Simulation summary

formula & space group & system & observed & functional & remark & result \\
\hline
ZrGeTe & P4/nmm & (100) slab, 7.7 Å slab & - & r2SCAN & - & valence band maximum below the vacuum level 4.60 eV \\
Hg2Zn3S5 & R3m & (11-20) surface, 5.9 Å film & - & HSEsol & - & calculated minimum direct energy gap 2.720 eV \\
Fe2CoNi2 & I4/mmm & Al at the Ni position, on 1 of 10 sublattice sites & - & PBEsol & - & lattice parameter a 2.475 Å; c-axis lattice parameter 17.55 Å; avg. dopant–NN distance (12 neighbors) 2.508 Å; change in cell volume per atom 0.829 % \\
LiNaAg2O2 & C2/c & neutral Ag-on-Na antisite, 24-atom supercell, referenced to the pure elements & - & MACE-MPA-0 (machine-learned potential) & - & energy of formation 1.60 eV \\
corundum-type In2O3 & - & (0001) slab, 7.2 Å slab & bulk In2O3 (corundum (α), R-3c): optical gap = 3.7 eV & HSE06@PBE & - & calculated bandgap 3.01 eV \\
chalcopyrite LiInTe2 & I-42d & Ni at the Li position, on 1 of 8 sublattice sites & - & PBEsol & - & net spin magnetisation per cell 1 Bohr magnetons; highest spin magnetic moment among all atomic sites 0.646 Bohr magnetons \\
D022 TiAl3 & I4/mmm & (100) surface, 3.8 Å film & - & RPBE & doubtful: it includes the strain energy of another functional's geometry & γ_surf 1.62 J/m^2 \\
rutile-type ZnF2 & - & - & band gap = 7.0 eV & HSE06@PBE & - & calculated bandgap 5.93 eV \\
YAlInN3 & P3m1 & (11-20) slab, 9.7 Å slab & - & r2SCAN & - & γ_surf 1.59 J/m^2 \\
LiAlO2 & P41212 & (001) slab, 6.3 Å slab & - & revTPSS & - & E_vac − E_CBM 2.30 eV \\
face-centered cubic Cu & - & - & - & PBEsol & doubtful & average DOS within approximately ±0.4 eV of the Fermi level 0.297 states/eV per atom \\
RuIr & R-3m & (11-20) slab, 6.8 Å slab & - & revPBE & - & calculated bandgap 0.00 eV \\
ordered Hf0.5Ti0.5N & P4/mmm & - & - & PBEsol & - & formation energy from the elements -1.93 eV/atom \\
HfSn2S3Se3 & - & 2D slab & - & LAK & doubtful: it includes the strain energy of another functional's geometry & alloy formation energy referenced to the corresponding SnSSe and HfSSe sheets 9.300 meV/atom \\
SiAl7 & P4/mmm & - & - & PBEsol & - & lattice parameter a 5.673 Å; c-axis lattice parameter 3.947 Å \\
GaAlN2 & Pmn21 & Cd substituting for Ga, 1 in 8 & - & PBEsol & - & lattice parameter a 3.152 Å; lattice parameter b 5.511 Å; c-axis lattice parameter 5.144 Å; avg. dopant–NN distance (4 neighbors) 2.172 Å; change in cell volume per atom 2.152 % \\
willemite-II Si3N4 & - & S at the N position, on 1 of 16 sublattice sites & - & PBE+D3(BJ) & doubtful: it includes the strain energy of another functional's geometry & substitutional energy 5.11 eV \\
NiAg3 & Pm-3m & (111) surface, 11.3 Å film & - & EAM (force field) & - & γ_surf 1.01 J/m^2 \\
HfSe2 & P21/c & (001) slab, 12.9 Å slab & - & PBEsol & - & γ_surf 0.72 J/m^2 \\
GaS & - & 2D slab & - & LDA & - & E_vac − E_CBM 3.66 eV \\
AlSb & F-43m & (110) surface, 8.7 Å film & electron affinity = 3.65 eV (single crystal, (110) face, photoelectric threshold minus gap) & PBE & - & E_vac − E_CBM 4.16 eV \\
C40 CrSi2 & P6222 & (0001) slab, 4.2 Å slab & - & PBE & doubtful & γ_surf 1.95 J/m^2 \\
BSb & - & neutral Sb monovacancy in a sheet, boron-rich, 32 atoms/cell & - & MACE-MPA-0 (machine-learned potential) & - & energy of formation 2.55 eV \\
HfTiS2Se2 & Pm & - & - & PET-OMat-S (machine-learned potential) & doubtful: it includes the strain energy of another functional's geometry & formation energy from the elements -1.30 eV/atom \\